First-principles data

Q: What does r2SCAN meta-GGA give for Mn2B in I4/mcm, no. 140 (+2% (100) biaxial strain) (remark: without LO-TO splitting)?
A: The highest phonon wavenumber at q = 0 (without LO–TO splitting) is 624 1/cm.

Q: What does rVV10 give for TiSeTe in C2/m, no. 12 (cell parameters taken from HfSeTe) (remark: without LO-TO splitting)?
A: The highest phonon wavenumber at q = 0 (without LO–TO splitting) is 240 1/cm.

Task: estimate the DFT (PBEsol) result for MgZr3 in Pmm2 (remark: without LO-TO splitting).
Answer: highest phonon wavenumber at q = 0 (without LO–TO splitting) 258 1/cm

Q: What does r2SCAN meta-GGA give for MgSnPAs in I2_12_12_1, no. 24 (remark: without LO-TO splitting)?
A: The highest phonon wavenumber at q = 0 (without LO–TO splitting) is 339 1/cm.

Task: estimate the DFT (PBEsol) result for ordered Zn0.2Cd0.8S0.4Se0.6 in R3m, no. 160 (+1% (0001) biaxial strain) (remark: without LO-TO splitting).
Answer: highest phonon wavenumber at q = 0 (without LO–TO splitting) 288 1/cm

Q: What does DFT (PBEsol) give for Y2NiCuC in P4/mmm, no. 123 (remark: without LO-TO splitting)?
A: The highest phonon wavenumber at q = 0 (without LO–TO splitting) is 825 1/cm.

Q: What does HSE06 hybrid DFT give for YZn in Cmcm, no. 63 (remark: without LO-TO splitting)?
A: The highest phonon wavenumber at q = 0 (without LO–TO splitting) is 181 1/cm.

Q: What does r2SCAN meta-GGA give for YB in R-3m, no. 166 (remark: without LO-TO splitting)?
A: The highest phonon wavenumber at q = 0 (without LO–TO splitting) is 642 1/cm.

Q: What does DFT-LDA give for ordered In0.75Ga0.25 in Pm-3m, no. 221 (cell parameters taken from Mg3Ga) (remark: without LO-TO splitting)?
A: The highest phonon wavenumber at q = 0 (without LO–TO splitting) is 176 1/cm.

Q: What does r2SCAN meta-GGA give for Ga3Al2BAs6 in P3m1, no. 156 (+1.6% biaxial (0001) strain at constant perpendicular cell length) (remark: without LO-TO splitting)?
A: The highest phonon wavenumber at q = 0 (without LO–TO splitting) is 626 1/cm.

Q: What does DFT (PBEsol) give for RuMn in R-3m, no. 166 (remark: not the ground state; doubtful; without LO-TO splitting)?
A: The highest phonon wavenumber at q = 0 (without LO–TO splitting) is 255 1/cm.

Q: What does r2SCAN meta-GGA give for TaSiP in P4/nmm, no. 129 (remark: without LO-TO splitting)?
A: The highest phonon wavenumber at q = 0 (without LO–TO splitting) is 463 1/cm.

Q: What does PET-OMAD-S (machine-learned potential) give for AgSnF6 in P-1 (-1.5% biaxial strain in the (001) plane) (remark: without LO-TO splitting)?
A: The highest phonon wavenumber at q = 0 (without LO–TO splitting) is 579 1/cm.

Q: What does rVV10 give for bismuthinite (Bi2S3) in Pnma, no. 62 (-0.75% (100) biaxial strain) (remark: without LO-TO splitting)?
A: The highest phonon wavenumber at q = 0 (without LO–TO splitting) is 280 1/cm.

Task: estimate the DFT (PBEsol) result for ordered RuRh2In2.5Ga0.5 in I4mm, no. 107 (+2% [110] uniaxial strain) (remark: without LO-TO splitting).
Answer: highest phonon wavenumber at q = 0 (without LO–TO splitting) 232 1/cm

Q: What does SevenNet-l3i5 (machine-learned potential) give for ScCuIn in F-43m (remark: without LO-TO splitting)?
A: The highest phonon wavenumber at q = 0 (without LO–TO splitting) is 177 1/cm.